Q: What does r2SCAN+rVV10 give for the Zn₂SnS₄ (001) surface (I4̄)?
A: The surface formation energy is 0.69 J/m2.

Task: estimate the r2SCAN+rVV10 result for the Li₂CeN₂ (011̄1) surface (P3̄m1).
Answer: surface formation energy 0.94 J/m2

Task: estimate the r2SCAN+rVV10 result for the (110) surface of K2PtPb (Cmcm) (remark: perhaps lowered by a distortion).
Answer: surface formation energy 0.24 J/m2

Q: What does vdW-DF-cx give for the Cs₂SnO₃ (001) surface (Cmcm)?
A: The surface formation energy is 0.59 J/m2.